With DFT (r2SCAN), we obtain for orthorhombic CsKAgF5 in Pmmm a density of states within about 0.4 eV of the Fermi energy of 0.429 states/eV per atom.
Calculations on tetragonal W2Mo2Si7Ge in I4mm (under 4.5 GPa pressure) with optPBE-vdW yield a density of states within about 0.4 eV of the Fermi energy of 0.145 states/eV per atom.
Calculations on monoclinic HfTiNi2Si8 in P2/m with DFT (r2SCAN) yield a density of states within about 0.4 eV of the Fermi energy of 0.334 states/eV per atom, a highest zone-center phonon frequency of the computed cell of 451.8 cm⁻¹ and an energy of mixing ΔE_mix (reference states: TiNiSi4 and HfNiSi4, both in space group R-3m) of 6.228 meV per atom.
Calculations on SrGaB2O6 in R-3 with rVV10 yield a density of states within about 0.4 eV of the Fermi energy of 0.566 states/eV per atom.
With optB88-vdW, we obtain for Ti4ZrS5Se5 in P3m1 a density of states within about 0.4 eV of the Fermi energy of 0.347 states/eV per atom.
Calculations on orthorhombic Sc3Ni6ZnIn2 in Immm with TM yield a density of states within about 0.4 eV of the Fermi energy of 0.679 states/eV per atom.
With hybrid DFT (HSE06), we obtain for monoclinic Zr4Si3Ge5 in Cm a density of states within about 0.4 eV of the Fermi energy of 0.255 states/eV per atom, a Hill shear modulus of 92.64 GPa, a Young's modulus (Voigt–Reuss–Hill average) of 223.1 GPa, a highest zone-center phonon frequency of the computed cell of 371.2 cm⁻¹, a Voigt-Reuss-Hill Poisson ratio ν_VRH of 0.204 and a longitudinal wave velocity of the polycrystalline aggregate of 6.226 km/s.
With PBEsol+D3(BJ), we obtain for Ca4TeSIBr in P2/m a density of states within about 0.4 eV of the Fermi energy of 0.519 states/eV per atom.
With hybrid DFT (HSE06), we obtain for GeSi5C5Sn in P3m1 a density of states within about 0.4 eV of the Fermi energy of 0.094 states/eV per atom.
With r2SCAN+rVV10, we obtain for tetragonal Ir10NiPt in I4/mmm a density of states within about 0.4 eV of the Fermi energy of 1.031 states/eV per atom and an energy of mixing ΔE_mix (reference states: Ir5Pt and Ir5Ni, both in space group P4/mmm) of 1.651 meV per atom.
With DFT (r2SCAN), we obtain for trigonal Ba3Au2Cu2As4 in P-3m1 a density of states within about 0.4 eV of the Fermi energy of 0.420 states/eV per atom.
With BLYP, we obtain for cubic NiAl2 in Fm-3m (remark: doubtful) a density of states within about 0.4 eV of the Fermi energy of 0.414 states/eV per atom.